Within DFT-r2SCAN, In4Au4Ba (P4_2/nmc, tetragonal) is found to have a calculated energy gap of 0.00 eV.

Al22Zn7O40 (P1, triclinic) was studied in DFT-HSE06, where its calculated energy gap equals 5.84 eV.

Within DFT-HSE06, BeGe20Si10N40 (Pm, monoclinic) is found to have a calculated energy gap of 3.32 eV.

Within DFT-HSE06, Be3GePN5 (C2, monoclinic) is found to have a calculated energy gap of 4.60 eV.